DFT results

Task: estimate the r2SCAN meta-GGA result for the (11-1) surface plane of GeO4Pd in No. 14.
Answer: ionization energy 7.76 eV